First-principles data

## (SnO₂)₀.₇₀₁(In₂O₃)₀.₂₉₉ glass
r2SCAN+rVV10 results
remark: a learned potential made the glass; this method failed its lab check; its conductivities tend to be low
thermal conductivity (Allen-Feldman, 100 K): 0.442 W/mK
thermal conductivity (Allen-Feldman, 150 K): 0.585 W/mK
thermal conductivity (Allen-Feldman, 200 K): 0.685 W/mK
thermal conductivity (Allen-Feldman, 250 K): 0.755 W/mK
thermal conductivity (Allen-Feldman, 400 K): 0.863 W/mK
thermal conductivity (Allen-Feldman, 500 K): 0.895 W/mK

## 77SiO₂·23CaO glass
r2SCAN+rVV10 results
remark: a learned potential made the glass
harmonic specific heat at 100 K: 0.281 J g⁻¹ K⁻¹
harmonic specific heat at 150 K: 0.431 J g⁻¹ K⁻¹
harmonic specific heat at 200 K: 0.552 J g⁻¹ K⁻¹
harmonic specific heat at 250 K: 0.652 J g⁻¹ K⁻¹
harmonic specific heat at 300 K: 0.733 J g⁻¹ K⁻¹
harmonic specific heat at 400 K: 0.856 J g⁻¹ K⁻¹

## 19.1Al₂O₃·35.5TiO₂·32.9ZrO₂·12.5La₂O₃ glass
r2SCAN+rVV10 results
remark: a learned potential made the glass
ρ: 4.75 g cm⁻³

## amorphous Si50Li23Al15Sr12 oxide
r2SCAN+rVV10 results
remark: a learned potential made the glass
mean Z*_Al: 2.64 e
mean Z*_Li: 1.05 e
mean Z*_O: -1.70 e
mean Z*_Si: 3.07 e
mean Z*_Sr: 2.40 e

## amorphous Si81La14Al5 oxynitride with 19% N
r2SCAN+rVV10 results
remark: a learned potential made the glass
harmonic specific heat at 500 K: 0.769 J g⁻¹ K⁻¹
harmonic specific heat at 600 K: 0.817 J g⁻¹ K⁻¹

## Si₂₁Te₂₇Se₅₂ glass
r2SCAN+rVV10 results
remark: a learned potential made the glass
harmonic specific heat at 100 K: 0.201 J g⁻¹ K⁻¹
harmonic specific heat at 150 K: 0.238 J g⁻¹ K⁻¹
harmonic specific heat at 200 K: 0.260 J g⁻¹ K⁻¹
harmonic specific heat at 250 K: 0.273 J g⁻¹ K⁻¹
harmonic specific heat at 300 K: 0.282 J g⁻¹ K⁻¹
harmonic specific heat at 400 K: 0.292 J g⁻¹ K⁻¹

## amorphous Ge37Sb5Se58
r2SCAN+rVV10 results
remark: a learned potential made the glass
high-frequency dielectric constant: 8.81
static dielectric constant κ: 15.3

## 66.7SiO₂·19.3K₂O·14P₂O₅ glass
r2SCAN+rVV10 results
remark: a learned potential made the glass
high-frequency dielectric constant: 2.21
static dielectric constant κ: 5.56

## amorphous Ge30As7S35Te28
r2SCAN with HSE06's shift results
remark: a learned potential made the glass; this method failed a lab check: Tauc gap, between like materials
calculated Tauc gap energy E_T: 1.033 eV

## amorphous Si67N33 at 2.723 g/cm³
r2SCAN+rVV10 results
remark: a learned potential made the glass
Cahill–Pohl κ_min at 300 K: 1.3 W/mK
Cahill–Pohl κ_min in the high-temperature limit: 1.7 W/mK
longitudinal sound velocity: 8.65 km s⁻¹
transverse sound velocity: 4.92 km s⁻¹

## glassy Fe₄₄Co₂₇Ta₁₇Nb₁₂
r²SCAN results
remark: a learned potential made the glass
harmonic specific heat at 100 K: 0.182 J g⁻¹ K⁻¹
harmonic specific heat at 150 K: 0.235 J g⁻¹ K⁻¹
harmonic specific heat at 200 K: 0.261 J g⁻¹ K⁻¹
harmonic specific heat at 250 K: 0.275 J g⁻¹ K⁻¹
harmonic specific heat at 300 K: 0.283 J g⁻¹ K⁻¹
harmonic specific heat at 400 K: 0.291 J g⁻¹ K⁻¹

## amorphous Zr64Al17Sr14La5 oxynitride with 38% N
r2SCAN+rVV10 results
remark: a learned potential made the glass; this method failed its lab check; its conductivities tend to be low
thermal conductivity (Allen-Feldman, 100 K): 0.419 W/mK
thermal conductivity (Allen-Feldman, 150 K): 0.580 W/mK
thermal conductivity (Allen-Feldman, 200 K): 0.696 W/mK
thermal conductivity (Allen-Feldman, 250 K): 0.778 W/mK
thermal conductivity (Allen-Feldman, 400 K): 0.912 W/mK
thermal conductivity (Allen-Feldman, 500 K): 0.953 W/mK